ordered LiI0.25Br0.5Cl0.25 (space group Pmn21, orthorhombic) by r²SCAN+rVV10 -> distance between the nearest lithium and chlorine atoms 2.36 Å, distance between the nearest lithium and bromine atoms 2.51 Å, distance between the nearest lithium and iodine atoms 2.74 Å